Within r2SCAN+rVV10, one HCl molecule on free-standing graphene with a six-atom hole (one ring) whose 6 rim atoms each carry one H (in its physisorption well) is found to have a shortest Cl(molecule)–H(sheet) distance of 3.02 angstrom, a shortest Cl(molecule)–C(sheet) distance of 3.51 angstrom, a Cl-H bond length in the molecule of 1.287 Å, a maximum atomic displacement in the sheet of 0.37 angstrom and a total magnetic moment of 0.00 μ_B.